1. Pd4NiCuSn2 in Pmmm, Zn substituting for Ni, 1 in 4: PBEsol substitution energy 0.29 eV
2. orthorhombic Ag3PSe4 in Pmn21, No. 31, substitutional Sn on the P site (SnP), 1 in 4: r²SCAN+D3(BJ) substitution energy -0.30 eV
3. monoclinic GaInN2 in Cm, No. 8, substitutional Zn on the In site (ZnIn) (site 2 of 4), 1 in 8: r²SCAN substitution energy 1.29 eV
4. La2Pd3InGa4 in C222, Si substituting for Ga (site 1 of 3), 1 in 12: r²SCAN (remark: doubtful: it includes the strain energy of another functional's geometry) substitution energy -0.10 eV
5. hexagonal Ga5Ba3 in P63/mmc, No. 194, substitutional Y on the Ba site (YBa) (18-fold site), 1 in 12: r²SCAN substitution energy 1.24 eV
6. hexagonal MnCoGe in P63/mmc, V substituting for Mn, 1 in 12: r²SCAN substitution energy -0.07 eV
7. monoclinic GaB2P3 in Cm, No. 8, substitutional S on the P site (SP) (site 2 of 6), 1 in 12: r²SCAN+D3(BJ) substitution energy 1.21 eV
8. chalcopyrite silver aluminium sulfide, substitutional Lu on the Ag site (LuAg), 1 in 8: PET-OMat-S (machine-learned potential) substitution energy -0.53 eV